First-principles data

amorphous In-Zn oxide (In:Zn = 1:1), O atom (of those within 4 Å) whose 1s level changes most at an O vacancy holding one H (charge -1; with two electrons trapped on metals) by HSE06 ΔSCF on r2SCAN geometries (remark: not checked against measurements; a learned potential made the glass; most sites may ionize in a larger cell; some sites aren't minima in HSE06; most sites are probably less stable than at charge +1) => 1σ scatter in ΔE_B(O 1s) over 18 sites 0.45 eV
amorphous Ga-Zn-O with Ga:Zn = 5:1, O atom (of those within 4 Å) whose 1s level changes most at an O vacancy holding one H (charge +1) by LAK ΔSCF on r2SCAN geometries (remark: not checked against measurements; a learned potential made the glass; some sites include a lasting rearrangement of the glass) => 1σ scatter in ΔE_B(O 1s) over 24 sites 0.57 eV
amorphous In-Ga-Zn-O (In:Ga:Zn = 1:1:2), O atom (of those within 4 Å) whose 1s level changes most at an O vacancy holding one H (charge -1; with two electrons trapped on metals) by LAK ΔSCF on r2SCAN geometries (remark: not checked against measurements; a learned potential made the glass; most sites may ionize in a larger cell; some sites include a lasting rearrangement of the glass; most sites are probably less stable than at charge +1) => 1σ scatter in ΔE_B(O 1s) over 29 sites 0.61 eV
amorphous In2O3 (a-In2O3), hydroxyl's O at interstitial H (charge -1; with two electrons trapped on metals) by HSE06 ΔSCF on r2SCAN geometries (remark: a learned potential made the glass; most sites may ionize in a larger cell; some sites aren't minima in HSE06; most sites include a lasting rearrangement of the glass; most sites are probably less stable than at charge +1) => 1σ scatter in ΔE_B(O 1s) over 35 sites 0.39 eV
a-InGaZnO4 (cooling rate 270 K/ps), O atom (of those within 4 Å) whose 1s level changes most at an O vacancy holding one H (charge -1; with two electrons trapped on metals) by HSE06 ΔSCF on r2SCAN geometries (remark: not checked against measurements; a learned potential made the glass; most sites may ionize in a larger cell; some sites aren't minima in HSE06; some sites include a lasting rearrangement of the glass; most sites are probably less stable than at charge +1) => 1σ scatter in ΔE_B(O 1s) over 26 sites 0.58 eV
amorphous In-Ga-Zn-O (In:Ga:Zn = 4:2:3), hydroxyl's O at interstitial H (charge -1; with two electrons trapped on metals) by LAK ΔSCF on r2SCAN geometries (remark: a learned potential made the glass; most sites may ionize in a larger cell; some sites include a lasting rearrangement of the glass; most sites are probably less stable than at charge +1) => 1σ scatter in ΔE_B(O 1s) over 24 sites 0.44 eV
amorphous In-Zn oxide (In:Zn = 1:2), O atom (of those within 4 Å) whose 1s level changes most at an O vacancy holding one H (charge -1; with two electrons trapped on metals) by r2SCAN ΔSCF (remark: not checked against measurements; a learned potential made the glass; most sites may ionize in a larger cell; some sites include a lasting rearrangement of the glass; most sites are probably less stable than at charge +1) => 1σ scatter in ΔE_B(O 1s) over 24 sites 0.44 eV
amorphous In-Ga-Zn-O (In:Ga:Zn = 3:1:2), O atom (of those within 4 Å) whose 1s level changes most at an O vacancy holding one H (charge -1; with two electrons trapped on metals) by LAK ΔSCF on r2SCAN geometries (remark: not checked against measurements; a learned potential made the glass; most sites may ionize in a larger cell; some sites aren't minima in HSE06; some sites include a lasting rearrangement of the glass; most sites are probably less stable than at charge +1) => 1σ scatter in ΔE_B(O 1s) over 22 sites 0.44 eV
amorphous In-Ga-Zn-O (In:Ga:Zn = 3:2:1), O atom (of those within 4 Å) whose 1s level changes most at interstitial H (charge -1) by HSE06 ΔSCF on r2SCAN geometries (remark: not checked against measurements; a learned potential made the glass; some sites aren't minima in HSE06; some sites include a lasting rearrangement of the glass; most sites probably have a lower form) => 1σ scatter in ΔE_B(O 1s) over 32 sites 0.41 eV